Calculated properties

* La6CoRuSn2 in I4/mmm: r²SCAN worst-axis ρ0λ 19.5 ×10⁻¹⁶ Ω m²
* Eu7H12Br2 in P-6: r²SCAN average Eu Bader charge 1.43 e, average H Bader charge -0.70 e, average Br Bader charge -0.80 e
* CuZn₅ in #8: r²SCAN n(Cu 3d) per atom summed over filled states 9.8, normalized first moment of the occupied Cu 3d projected density of states about EF -3.48 eV, n(Zn 3d) per atom summed over filled states 10, normalized first moment of the occupied Zn 3d projected density of states about EF -8.05 eV
* La2Rh3CuGe4 in P-4m2: r²SCAN EFG tensor eigenvalue Vzz for La 4.85 ×10²¹ V/m², La-site field-gradient asymmetry parameter 0.57, magnitude of e²qQ/h at the La site 24.2 MHz, frequency of the uppermost La NQR line 5.00 MHz, EFG tensor eigenvalue Vzz for Cu 2.11 ×10²¹ V/m², Cu-site field-gradient asymmetry parameter 0.00